{"formula": "rhombohedral Co3Y", "sg": "No. 166", "xc": "r²SCAN", "ΔH_f [eV per atom]": -0.09}
{"formula": "WRe", "sg": "Amm2", "xc": "r²SCAN", "ΔH_f [eV per atom]": 0.04}
{"formula": "tetragonal SnSrRbCsO4", "sg": "No. 82", "xc": "HSE06", "ΔH_f [eV per atom]": -1.85}
{"formula": "rhombohedral W6In4N9", "sg": "No. 160", "xc": "r2SCAN+rVV10", "ΔH_f [eV per atom]": -0.47}
{"formula": "monoclinic GeSi4C5", "sg": "No. 4", "xc": "r2SCAN+rVV10", "ΔH_f [eV per atom]": -0.19}
{"formula": "orthorhombic InPbCl3", "sg": "No. 62", "xc": "r2SCAN+rVV10", "ΔH_f [eV per atom]": -1.23}
{"formula": "tetragonal Zr5Ge3", "sg": "No. 140", "xc": "r²SCAN", "ΔH_f [eV per atom]": -0.81}
{"formula": "hexagonal tricopper antimonide (Cu3Sb)", "sg": "No. 194", "xc": "r²SCAN", "ΔH_f [eV per atom]": 0.09, "experimental value": "Cu3Sb (phase not stated): formation enthalpy -2.5 kcal/mol (298 K)"}